Compound  Functional  Remark  Result
CHCOH(ads) → CCOH(ads) + H(ads) on the Ru(10-11) surface  RPBE//rev-vdW-DF2  -  activation energy from the adsorbed reactant 0.70 eV; transition-state energy relative to the gas-phase reactant -2.36 eV
H–I bond scission of HI* to H* + I* over Mo(321)  rev-vdW-DF2  this method missed its lab check; the saddle is mainly another motion than the bond's breaking  activation energy from the adsorbed reactant 0.11 eV; transition-state energy relative to the gas-phase reactant -0.85 eV
the reaction CHCHC* → CCHC* + H* on Rh(111)  rev-vdW-DF2  this method missed its lab check  activation energy from the adsorbed reactant 0.75 eV
CH2CHCHC(ads) → CHCHCHC(ads) + H(ads) on the Ir(211) surface  optB88-vdW//rev-vdW-DF2  the same calculation in rev-vdW-DF2 missed its lab check  activation energy from the adsorbed reactant 0.51 eV
reaction Ta(CH3)* → Ta* + CH3* on Al-terminated Al3Ta(110)  RPBE//rev-vdW-DF2  -  activation energy from the adsorbed reactant 0.96 eV
CHOH(ads) → HCO(ads) + H(ads) on Si-terminated C54-phase TiSi2(111)  r²SCAN+rVV10//rev-vdW-DF2  the same calculation in rev-vdW-DF2 missed its lab check  activation energy from the adsorbed reactant 0.62 eV
O atom transfer from adsorbed MoO2 to the Si-terminated (112) surface of tetragonal MoSi2, leaving MoO*  r²SCAN+rVV10//rev-vdW-DF2  the same calculation in rev-vdW-DF2 missed its lab check; a much lower path may exist  activation energy from the adsorbed reactant 1.35 eV
splitting of CH2NC* into co-products CH2* and CN* on the (111) face of copper  RPBE//rev-vdW-DF2  -  activation energy from the adsorbed reactant 1.47 eV